Computed values

Calculations on tetragonal Ca2Ga2SiO6(OH)2 (I-42m) with Boltzmann equation in the hybrid HSE06 yield a HSE06 average phonon linewidth-to-frequency ratio at 300 K of 18.6 %. Calculations on sodalite-type tetracalcium trialuminate with Boltzmann equation in the hybrid HSE06 yield a HSE06 average phonon linewidth-to-frequency ratio at 300 K of 1.3 %. With Boltzmann equation in the hybrid HSE06, we obtain for monoclinic Y2ZrO5 (P21/c) (temperature: 300) a HSE06 average phonon linewidth-to-frequency ratio at 300 K of 8.7 %. With Boltzmann equation in the hybrid HSE06, we obtain for triclinic Sr2Sc2(B2O5)(BO3)2 (P-1) a HSE06 average phonon linewidth-to-frequency ratio at 300 K of 9.2 %. Calculations on Ba2NiTeO6 (Fm-3m) with Boltzmann equation in the hybrid HSE06 yield a HSE06 average phonon linewidth-to-frequency ratio at 300 K of 1.9 %. Calculations on triclinic CrVMoO7 (P-1) with Boltzmann equation in the hybrid HSE06 yield a HSE06 average phonon linewidth-to-frequency ratio at 300 K of 2.1 %. Calculations on monoclinic Rb2GeS3 (C2/m) with Boltzmann equation in the hybrid HSE06 yield a HSE06 average phonon linewidth-to-frequency ratio at 300 K of 8.3 %. Calculations on rhombohedral Cu3ScSe3 (R-3) with Boltzmann equation in the hybrid HSE06 yield a HSE06 average phonon linewidth-to-frequency ratio at 300 K of 10.8 %.